Simulation summary

B2La2N3Ni2Y in I4/mmm, (1 0 0) surface, 3.6 Å thick layer by r2SCAN+rVV10 → work function φ 2.82 eV
Mo3Ti in Fm-3m, (1 1 0) surface, 4.4 Å thick layer by r2SCAN+SOC → work function φ 4.51 eV
Ga2MgSrZn in I-4m2, (1 0 0) surface, 6.5 Å thick layer by DFT-PBEsol → work function φ 3.59 eV
Mg3Y3Ir2Au in P-62m, (10-10) surface, 6.4 Å film by v2-sregTM → work function φ 3.27 eV
BiGa2Sn2 in I4/mmm, (1 0 1) surface, 11.2 Å thick layer by DFT-PBEsol → work function φ 4.22 eV
Al3CoNi3Pt in P4mm, (1 1 0) surface, 8.0 Å thick layer by DFT (r2SCAN) → work function φ 4.93 eV
BIr in Pnma, (0 1 0) surface, 5.7 Å thick layer by hybrid DFT (HSE06) → work function φ 5.24 eV
Co3Ga2V in P4/mmm, (1 1 0) surface, 7.6 Å thick layer by hybrid DFT (HSE06) → work function φ 4.63 eV